gaseous WCl5(OtBu), name: (tert-butoxo)pentachlorotungsten; ωB97M-V//ωB97X-D3(BJ); proportion of W 5d character in the extra electron's orbital in the optimised anion structure: 64 %; proportion of Cl 3p character in the extra electron's orbital in the optimised anion structure: 33 %; root-mean-square radius of the excess electron's orbital at the optimized anion geometry: 1.8 angstrom